CuAuLi<sub>8</sub> (I4<sub>1</sub>/a) (+1% isotropic strain within the (001) plane) was studied in LDA+SOC, where its calculated VBM–CBM gap equals 0.00 eV.
ordered Cu<sub>2</sub>HgSn<sub>0.5</sub>Ge<sub>0.5</sub>Se<sub>4</sub> (Amm2) (under +1.5% shear between [010] and [100]) was studied in r2SCAN, where its calculated VBM–CBM gap equals 0.00 eV.
Ca4MgCdP2As2 (Cm) (+1% biaxial strain in the (001) plane) was studied in r2SCANh, where its calculated VBM–CBM gap equals 2.14 eV.
Within HSE06, Hf10PdPt (C2/m) (on the lattice of Ti10PdPt) is found to have a calculated VBM–CBM gap of 0.00 eV.